{"compound": "GaAl3N4", "space_group": "R3m, #160", "system": "biaxial ε_∥ = -2%, (0001) plane", "method": "PBEsol", "E(ε) − E(0) [meV atom⁻¹]": 13.48, "average of the two in-plane principal stresses (tension taken as positive) [GPa]": -10.30}
{"compound": "platinum(II) sulfide", "space_group": "P4_2/m, #84", "system": "ε = -4.5% along [110], all other strain components zero", "method": "r2SCAN+rVV10", "E(ε) − E(0) [meV atom⁻¹]": 28.78, "uniaxial stress σ (positive in tension) [GPa]": -12.47}
{"compound": "aluminum monoxycarbide", "space_group": "I-42d, #122", "system": "ε = +2% along [100], all other strain components zero", "method": "r2SCAN", "E(ε) − E(0) [meV atom⁻¹]": 2.816, "uniaxial stress σ (positive in tension) [GPa]": 4.276}
{"compound": "BeZnS2", "space_group": "R3m, #160", "system": "biaxial ε_∥ = +0.8%, (0001) plane", "method": "MACE-MPA-0 (machine-learned potential)", "E(ε) − E(0) [meV atom⁻¹]": 1.123, "average of the two in-plane principal stresses (tension taken as positive) [GPa]": 1.283}
{"compound": "RbMg4P2As", "space_group": "P4/mmm", "system": "+3.6% uniaxial strain along [100], other dimensions held", "method": "LDA", "E(ε) − E(0) [meV atom⁻¹]": 8.384, "uniaxial stress σ (positive in tension) [GPa]": 3.112}
{"compound": "InGa3N3As", "space_group": "Cm", "system": "+3% biaxial strain in the (010) plane, other dimensions held", "method": "PET-OMat-S (machine-learned potential)", "E(ε) − E(0) [meV atom⁻¹]": 20.58, "average of the two in-plane principal stresses (tension taken as positive) [GPa]": 6.739}
{"compound": "MgZnSSe", "space_group": "P-4m2, #115", "system": "biaxial ε_∥ = +2%, (001) plane", "method": "PBEsol", "E(ε) − E(0) [meV atom⁻¹]": 3.398, "average of the two in-plane principal stresses (tension taken as positive) [GPa]": 1.185}
{"compound": "RhSn2", "space_group": "Fm-3m, #225", "system": "under biaxial strain of +2% in the (001) plane, other dimensions fixed", "method": "PET-MAD-S 1.6 (machine-learned potential)", "E(ε) − E(0) [meV atom⁻¹]": 11.14, "average of the two in-plane principal stresses (tension taken as positive) [GPa]": 4.030}
{"compound": "SrLa2S2F4", "space_group": "I4/mmm, #139", "system": "biaxial ε_∥ = -1%, (001) plane", "method": "PBEsol", "E(ε) − E(0) [meV atom⁻¹]": 1.731, "average of the two in-plane principal stresses (tension taken as positive) [GPa]": -1.599}
{"compound": "Pb4SnS4Se", "space_group": "R-3m, #166", "system": "biaxial ε_∥ = -1%, (0001) plane", "method": "PBEsol", "E(ε) − E(0) [meV atom⁻¹]": 1.313, "average of the two in-plane principal stresses (tension taken as positive) [GPa]": -0.821}
{"compound": "SrCa2As2", "space_group": "P-3m1", "system": "-2.4% biaxial strain in the (0001) plane", "method": "mBEEF", "E(ε) − E(0) [meV atom⁻¹]": 10.61, "average of the two in-plane principal stresses (tension taken as positive) [GPa]": -2.045}
{"compound": "α-PbO2-type germanium dioxide", "space_group": "Pbcn, #60", "system": "shear strain of +3% between the [010] and [100] directions", "method": "PBEsol", "E(ε) − E(0) [meV atom⁻¹]": 4.221, "tangential stress [GPa]": 4.872}